PBEsol+DMFT predicts that Pt2Co3Ni2Al7 (P2/m) has a largest lasting moment of a d shell in the paramagnet of 0.384 μB, a largest instantaneous moment of a d shell of 1.347 μB and a mass enhancement of the quasiparticles of 1.500.
PBEsol+DMFT predicts that MnFeCoNi (I-4m2) has a largest lasting moment of a d shell in the paramagnet of 1.963 μB and a largest instantaneous moment of a d shell of 2.704 μB.
PBEsol+DMFT predicts that Fe5GaIn2 (P4/mmm) has a largest lasting moment of a d shell in the paramagnet of 2.658 μB and a largest instantaneous moment of a d shell of 2.833 μB.
PBEsol+DMFT gives Hf6VSb2 (P-62m) (+3.6% shear strain between [1-100] and [0001]) a largest lasting moment of a d shell in the paramagnet of 0.261 μB, a largest instantaneous moment of a d shell of 1.889 μB and a mass enhancement of the quasiparticles of 1.070.
PBEsol+DMFT predicts that ScNiNSe (P4/mmm) has a largest lasting moment of a d shell in the paramagnet of 0.160 μB, a largest instantaneous moment of a d shell of 1.016 μB and a mass enhancement of the quasiparticles of 1.424.
PBEsol+DMFT predicts that NbMnGaC (P-6m2) has a largest lasting moment of a d shell in the paramagnet of 0.716 μB, a largest instantaneous moment of a d shell of 2.044 μB and a mass enhancement of the quasiparticles of 1.769.
PBEsol+DMFT predicts that ordered W0.5Mo0.5AsBr (P3m1) (ε_biax = +1% in the (0001) plane) has a largest lasting moment of a d shell in the paramagnet of 0.000 μB and a largest instantaneous moment of a d shell of 1.721 μB.
PBEsol+DMFT predicts that CoIr6Al (P4/mmm) (in the unit cell of CoCu6Al) has a largest lasting moment of a d shell in the paramagnet of 0.213 μB, a largest instantaneous moment of a d shell of 1.428 μB and a mass enhancement of the quasiparticles of 1.138.